Computed values

amorphous Al₀.₄₇P₀.₂₈Si₀.₂₅O₁.₉ | r2SCAN (remark: a learned potential made the glass) | ε(0) 4.717
amorphous germanium-tellurium-selenium (23 at.% Ge, 60 at.% Te and 17 at.% Se) | r2SCAN (remark: a learned potential made the glass) | ε(0) 22.570